First-principles data

We ran rev-vdW-DF2 on the band of the Hf-O stretch of OH bonded to Hf (mixed with the bend of OH bonded to Hf and Si; the 2nd highest in wavenumber of 3 such; one mode per cell) at the reacting site after the step O-Hf(C5H5)(OH)2* + H2O → O-Hf(OH)3* + CpH (earlier: HfCp(NMe2)3 binds at O-H and loses NMe2 as HNMe2, then H2O replaces the grafted group's NMe2 with OH, releasing HNMe2 (twice)) on α-cristobalite SiO2(101) with 4.9 single silanols per nm² (1.6 nm² cell) (remark: not checked against measurements; the product may have lower forms; less sure, as it couples to atoms that were held) and found that its infrared intensity per cell for polarization perpendicular to the surface is 5.2 km/mol.